Calculated properties

GGA-PBEsol gives an (100)-oriented 180° domain boundary in polar orthorhombic HfO$_2$, space group Pca2_1 (tetragonal motif preserved, 0.5 u.c. polar-layer shift, strains ε$_{aa}$ = -1.5% and ε$_{bb}$ = 0% transverse to the polarization) (remark: not checked against measurements) a DW energy of 484.7 mJ/m², an E$_b$ for whole-wall migration by one step, oxygen staying within its cation tetrahedron of 9.2 mJ/m² and a polarisation change across the wall, with oxygen remaining in its cation tetrahedron of 113.1 μC cm⁻².